Calculated properties

yttrium magnesium aluminum selenide YMgAlSe4 (Imma) by r2SCAN+rVV10 => electron m* (∥ b) 0.23 m_e, electron mass parallel to the c-axis 0.29 m_e, m_e*[100] 0.30 m_e
intermetallic Sr2Rh3Ga (R-3m) by r²SCAN => reflectance at 450 nm 51 %, reflectance at 550 nm 60 %, reflectance at 633 nm 58 %, reflectance at 650 nm 58 %
scandium molybdenum sulfide ScMo6S8 (R-3) by r²SCAN => magnitude of C_Q(Mo) 2.15 MHz, highest Mo NQR frequency 0.627 MHz
cesium lanthanum titanium sulfide CsLaTiS4 (P2_1/m) by r2SCAN + spin-orbit coupling => SOC-induced valence-band spin splitting 0.00 meV, coefficient α of the SOC-induced valence-band spin splitting 0.00 eV Å, spin splitting Δ_CB 0.00 meV, spin-splitting coefficient α_CB 0.00 eV Å
BaLa2YRu (P4/mmm) by r²SCAN => Ba 5d PDOS at E_F (states/eV/Ba atom) 0.82, La 5d PDOS at E_F (states/eV/La atom) 0.94, La 4f PDOS at E_F (states/eV/La atom) 0.11, Y 4d PDOS at E_F (states/eV/Y atom) 0.63, Ru 4d PDOS at E_F (states/eV/Ru atom) 0.31
Cs2NaAlSb2 (Ibam) by r2SCAN+rVV10 shifted to the HSE06 gap => long-wavelength limit of the optical refractive index n_∞ 2.68, electronic dielectric constant 7.17, real part of the complex refractive index at 589 nm 3.33, birefringence Δn at long wavelengths 0.192, Δn(589 nm) 0.488, E_onset (direct absorption, α = 1/μm) 1.98 eV
monopotassium phosphoramidate (P2_1/c) by r²SCAN => closest N–H contact distance 1.04 Å, closest P–O contact distance 1.51 Å, closest K–O contact distance 2.69 Å
As1 Cu2 S4 Zn1 (I-42m) by r²SCAN => Cu 3d PDOS at E_F (states/eV/Cu atom) 0.28, Zn 3d PDOS at E_F (states/eV/Zn atom) 0.015, As 4s PDOS at E_F (states/eV/As atom) 0.39, As 4p PDOS at E_F (states/eV/As atom) 0.040, S 3p PDOS at E_F (states/eV/S atom) 0.46